Calculations on the reaction Cu(dmap)2 → Cu(dmap)* + dmap* (Cu(dmap)2 = bis(1-dimethylamino-2-propoxo)copper) on bare TiN(100) (1.78 nm² cell) with RPBE//r2SCAN+rVV10 (remark: r2SCAN+rVV10 missed its lab check on barriers; a higher saddle may lie on the way; a lower path may exist; a structure isn't fully relaxed) yield a transition-state energy (relative to the separated reactants) of -0.74 eV.
With r2SCAN+rVV10, we obtain for MoCl5 adsorbed on a full inhibitor layer of aniline (bound by aniline → C6H6N* + ½ H2; 3.0 per nm²), less one molecule per cell, on clean (111) surface of rhodium (0.99 nm² of surface per supercell) (remark: not checked against measurements; r2SCAN+rVV10's magnetism here may be an artefact) a molecular adsorption energy (negative if bound) of -3.18 eV.
Calculations on the reaction HfCl4 → HfCl3* + Cl* at a full inhibitor layer of aniline (bound by aniline → C6H6N* + ½ H2; 3.9 per nm²), less one molecule per cell, on Mo(110), with half a layer of O in threefold hollows (2×1) (1.82 nm² cell) with r2SCAN+rVV10 yield a reacting Hf-Cl distance at the transition state of 3.09 Å, a reacting Hf-O distance at the transition state of 2.21 Å and a reacting Cl-Mo distance at the transition state of 2.53 Å.
Calculations on the reaction MoOCl(μ-O)* + H2 → MoHCl(OH)(μ-O)* on Si(100)-(2×1), with one H on each dimer atom, carrying the product of Si-H* + MoO2Cl2 → Si-MoO2Cl* + HCl (with one of its O inserted into a bond of the surface) (surface cell area 1.18 nm², p = 10 Pa) with transition-state theory on rev-vdW-DF2//r2SCAN+rVV10 (remark: not checked against measurements; a barrierless path may exist; a spin crossing wasn't calculated; a structure isn't fully relaxed; its electronic state is in doubt; the path was followed in a higher electronic state; the precursor's own reaction is doubtful) yield a log10 of the forward rate per site in s⁻¹, ignoring the reverse reaction (250 °C) of -7.3.
With transition-state theory on rev-vdW-DF2//r2SCAN+rVV10, we obtain for the reaction Mo(C6H6)(C6H6·H)* + H2 → MoH(C6H6)(C6H6·H)* + H* (with that H on an atom that held the fragment) on β-Si3N4(0001) with 6.0 OH and 6.0 NH per nm², carrying the product of O-H* + Mo(C6H6)2 → O-Mo(C6H6)(C6H6·H)* (1.50 nm² cell, gas at 10 Pa) (remark: not checked against measurements; a higher saddle may lie on the way; a lower path may exist; the slab has a lower form; with estimated vibrations) a log10 of the rate constant of the reaction from the adsorbed state in s⁻¹ (250 °C) of 2.2.
Calculations on HfCl4 adsorbed on a full inhibitor layer of aniline (bound by aniline → aniline*; 1.3 per nm²), less one molecule per cell, on clean (111) surface of iridium (surface cell area 1.59 nm², p = 10 Pa) with transition-state theory on r2SCAN+rVV10 (remark: not checked against measurements; a better pose may have been missed; with estimated vibrations) yield a log10 of the equilibrium fractional coverage by the intact molecule, ignoring reactions (250 °C) of 0.0.
Calculations on the reaction Hf(NMe2)4 → HfC6H18N3* + C2H5N* + H* (in which further bonds part too; Hf(NMe2)4 = tetrakis(dimethylamido)hafnium) on clean (110) surface of tantalum (surface cell area 1.23 nm², p = 10 Pa) with transition-state theory on optB88-vdW//r2SCAN+rVV10 (remark: r2SCAN+rVV10 missed its lab check on sticking probabilities; with estimated vibrations) yield a log10 of the rate constant of the reaction from the adsorbed state in s⁻¹ (250 °C) of 7.3.
Calculations on the reaction O-H* + HfCp(OMe)3 → O-Hf(OMe)3* + CpH (HfCp(OMe)3 = (cyclopentadienyl)trimethoxohafnium) at a full inhibitor layer of butanethiol (bound by BuSH + OH* → C4H9S* + H2O; 3.3 per nm²), less one molecule per cell, on amorphous HfO2 with 6.7 OH per nm² (1.19 nm² cell, gas at 10 Pa) with transition-state theory on optB88-vdW//r2SCAN+rVV10 (remark: not checked against measurements; one patch of a glass that a learned potential made; with estimated vibrations) yield a log10 of the net rate per site in s⁻¹, ignoring competing reactions (150 °C) of -4.1, a log10 of the net rate per site in s⁻¹, ignoring competing reactions (250 °C) of -3.5 and a log10 of the net rate per site in s⁻¹, ignoring competing reactions (350 °C) of -4.0.
With r2SCAN+rVV10, we obtain for (benzene)(1,3-cyclohexadiene)ruthenium adsorbed on hydroxylated monoclinic ZrO2(-111), with 4.5 bridging OH per nm² (1.33 nm² cell) a shortest distance from the molecule's H to the surface's Zr of 2.76 Å and a net Bader charge of the adsorbed molecule of 0.02 e.
Calculations on the reaction Ru(tmm)(CO)3 → Ru(tmm)(CO)2* + CO (Ru(tmm)(CO)3 = tricarbonyl(trimethylenemethane)ruthenium) at a full inhibitor layer of (dimethylamino)trimethylsilane (bound by SiMe3(NMe2) + H* → SiC3H9* + C2H7N; 2.7 per nm²) on amorphous MoO3 with 4.1 OH per nm² (a model of molybdenum's native oxide) (1.46 nm² cell, gas at 10 Pa) with transition-state theory on HSE06-D3(BJ)//r2SCAN+rVV10 (remark: not checked against measurements; one patch of a glass that a learned potential made; with estimated vibrations) yield a log10 of the reverse rate constant in s⁻¹ (250 °C) of 9.8, a log10 of the rate constant of desorption of the gaseous product in s⁻¹ (250 °C) of 13.0 and a log10 of the reaction probability per collision (250 °C) of -18.9.
With transition-state theory on optB88-vdW//r2SCAN+rVV10, we obtain for the reaction C12H28NSi* + H2 → SiMe2(nOct)(NMe2) + H* at a full inhibitor layer of (dimethylamino)dimethyl(octyl)silane (bound by SiMe2(nOct)(NMe2) → SiC12H28N* + ½ H2; 1.3 per nm²) on clean (111) surface of copper (surface cell area 1.48 nm², p = 10 Pa) (remark: r2SCAN+rVV10 missed its lab check on layers' densities and losses; crowded by its periodic images) a log10 of the net rate per site in s⁻¹, ignoring competing reactions (150 °C) of -4.6, a log10 of the net rate per site in s⁻¹, ignoring competing reactions (250 °C) of -3.1, a log10 of the net rate per site in s⁻¹, ignoring competing reactions (350 °C) of -2.1 and a log10 of the net rate per site in s⁻¹, ignoring competing reactions (450 °C) of -1.4.
With transition-state theory on r2SCAN+rVV10, we obtain for the reaction C5H13O2Si* + H2O → C5H14O3Si + H* at a full inhibitor layer of trimethoxy(propyl)silane (bound by Si(nPr)(OMe)3 → SiC5H13O2* + CH3O*; 1.3 per nm²) on clean TiSi$_2$(001) with the C54 structure (surface cell area 1.57 nm², p = 10 Pa) (remark: this method missed its lab check on layers' densities and losses; a higher saddle may lie on the way; other bonds change too; the slab has a lower form; with estimated vibrations) a log10 of the prefactor of the reaction from the adsorbed state in s⁻¹ (250 °C) of 12.9 and a log10 of the rate constant of the reaction from the adsorbed state in s⁻¹ (250 °C) of 4.9.
Calculations on the reaction O-H* + Hf(MeCp)2Me(OMe) → O-Hf(MeCp)2Me* + MeOH (Hf(MeCp)2Me(OMe) = methoxo(methyl)bis(methylcyclopentadienyl)hafnium) on α-cristobalite SiO2(101) with 4.9 single silanols per nm² (1.63 nm² cell, gas at 10 Pa) with transition-state theory on rev-vdW-DF2//r2SCAN+rVV10 (remark: not checked against measurements) yield a Arrhenius activation energy of desorption of the gaseous product (250 °C) of 0.56 eV and a log10 of the rate constant of desorption of the gaseous product in s⁻¹ (250 °C) of 10.8.
With r2SCAN+rVV10, we obtain for the reaction Mo(NMe2)3* + H2 → MoH(NMe2)2* + HNMe2 on disordered RuO2 layer on Ru(0001), with 3.8 OH per nm² (a model of ruthenium's native oxide), carrying the product of O-H* + Mo(NMe2)4 → O-Mo(NMe2)3* + HNMe2 (1.57 nm² of surface per supercell) (remark: not checked against measurements; one patch of a glass that a learned potential made; the precursor's own reaction is doubtful) an activation barrier (from the adsorbed state) of 1.79 eV, a transition-state energy (relative to the separated reactants) of 1.70 eV, a reaction energy (from the separated reactants to the adsorbed products) of 0.15 eV, a reaction energy (from the separated reactants to the separated products) of 1.06 eV and a desorption energy of the gaseous product of 0.91 eV.
With transition-state theory on rev-vdW-DF2//r2SCAN+rVV10, we obtain for the reaction C4H4N* + H2 → pyrrole + H* at a full inhibitor layer of pyrrole (bound by pyrrole → C4H4N* + ½ H2; 4.7 per nm²) on clean (110) surface of tungsten (surface cell area 1.48 nm², p = 10 Pa) (remark: r2SCAN+rVV10 missed its lab check on layers' densities and losses; a barrierless path may exist; a lower path may exist; the loss may only thin the layer; the saddle may be that of another motion) a log10 of the net rate per site in s⁻¹, ignoring competing reactions (150 °C) of -7.9, a log10 of the net rate per site in s⁻¹, ignoring competing reactions (250 °C) of -5.7, a log10 of the net rate per site in s⁻¹, ignoring competing reactions (350 °C) of -4.3 and a log10 of the net rate per site in s⁻¹, ignoring competing reactions (450 °C) of -3.2.
Calculations on the reaction HfCp(NMe2)3 → Hf(C5H5)(NMe2)2* + NMe2* (HfCp(NMe2)3 = (cyclopentadienyl)tris(dimethylamido)hafnium) on Ru(0001) surface covered by a quarter monolayer of oxygen on hcp sites in a (2×2) pattern (1.01 nm² of surface per supercell) with r2SCAN+rVV10 (remark: crowded by its periodic images) yield a Bader charge of the reacting Ru atom at the transition state of 0.27 e, a Bader charge of the reacting O atom at the transition state of -1.11 e, a Bader charge of the reacting Hf atom at the transition state of 2.32 e and a Bader charge of the reacting N atom at the transition state of -1.12 e.